Calculated properties

rev-vdW-DF2 run on cinnabar-type HgSe in P3221, +2.4% shear deformation between [11-20] and [1-100] finished: directionally averaged hole effective mass (harmonic mean) = 0.869 m_e, median energy of optical excitations = 2.926 eV, strain energy = 0.714 meV/atom, shear stress = 0.360 GPa; vs measured: unstrained HgSe (zinc blende, F-43m): hole mass 0.78 m_e
DFT (PBEsol) run on Cs3PSeS2 in Cc (remark: doubtful) finished: directionally averaged hole effective mass (harmonic mean) = 1.859 m_e
DFT (r2SCAN) run on PdSiSe in Pca21 (remark: doubtful: the gap is so narrow that the bands may be inverted) finished: directionally averaged hole effective mass (harmonic mean) = 0.326 m_e
r2SCAN+D3(BJ) run on C6H6N4O2 in P-1 (remark: doubtful) finished: directionally averaged hole effective mass (harmonic mean) = 5.090 m_e
DFT (PBEsol) run on Sc4N2Se3 in C2/m (remark: doubtful) finished: directionally averaged hole effective mass (harmonic mean) = 0.669 m_e
DFT (PBEsol) run on Ga3BP4 in I-42m, at a pressure of 3 GPa finished: directionally averaged hole effective mass (harmonic mean) = 0.255 m_e
rSCAN run on W2Mo2Se3Te5 in P3m1, -4.5% biaxial strain in (0001), no Poisson relaxation finished: directionally averaged hole effective mass (harmonic mean) = 0.567 m_e
DFT (PBEsol) run on Ge3AsO4F3 in R3, at 2 GPa finished: directionally averaged hole effective mass (harmonic mean) = 2.329 m_e
DFT-LDA run on CsCdAs3O6 in R3 (remark: doubtful) finished: directionally averaged hole effective mass (harmonic mean) = 1.067 m_e
DFT-LDA run on CSe2 in Pa-3, at 2 GPa finished: directionally averaged hole effective mass (harmonic mean) = 0.657 m_e
DFT (PBEsol) run on Ag3PS4 in Pmn21 finished: directionally averaged hole effective mass (harmonic mean) = 0.777 m_e
DFT (PBEsol) run on Cs4Ta3NbO12 in Im-3m (remark: doubtful) finished: directionally averaged hole effective mass (harmonic mean) = 0.575 m_e
HSE06+D3(BJ) run on C4H5N3S in P-1 (remark: doubtful) finished: directionally averaged hole effective mass (harmonic mean) = 3.696 m_e
DFT (r2SCAN) run on ordered MgS0.125Se0.875 in P3m1, -3% equibiaxial strain in (0001) finished: directionally averaged hole effective mass (harmonic mean) = 0.758 m_e, strain energy = 13.43 meV/atom, average in-plane normal stress (+ tensile, − compressive) = -2.852 GPa
DFT (r2SCAN) run on SrCdS2O8 in R-3 (remark: doubtful) finished: directionally averaged hole effective mass (harmonic mean) = 3.120 m_e
DFT (r2SCAN) run on Hg2Mg3Se4Te in Imm2 (remark: doubtful) finished: directionally averaged hole effective mass (harmonic mean) = 0.335 m_e
r2SCAN+rVV10 run on C28H24N2O4Te4 in P-1 finished: directionally averaged hole effective mass (harmonic mean) = 2.016 m_e
DFT (r2SCAN) run on HfTi2SiO8 in Pmmn finished: directionally averaged hole effective mass (harmonic mean) = 2.086 m_e, median energy of optical excitations = 6.889 eV
DFT (r2SCAN) run on Y3GaO6 in Cmc21, at a pressure of 2.5 GPa (remark: doubtful) finished: directionally averaged hole effective mass (harmonic mean) = 1.884 m_e
r2SCAN+rVV10 run on SnGe3Se3Te in Pm, +2.4% equibiaxial strain in (001) finished: directionally averaged hole effective mass (harmonic mean) = 0.523 m_e, strain energy = 6.387 meV/atom, average in-plane normal stress (+ tensile, − compressive) = 1.625 GPa
rVV10 run on C2H8N6NiS2 in P21/c, at 1 GPa (remark: doubtful) finished: directionally averaged hole effective mass (harmonic mean) = 4.671 m_e
DFT (r2SCAN) run on Ba4YAsO8 in Cmmm finished: directionally averaged hole effective mass (harmonic mean) = 2.543 m_e
r2SCAN+D4 run on C38H22 in P21/c, at a pressure of 2 GPa finished: directionally averaged hole effective mass (harmonic mean) = 2.246 m_e
DFT (r2SCAN) run on LaHfNO2 in Pmma finished: directionally averaged hole effective mass (harmonic mean) = 0.637 m_e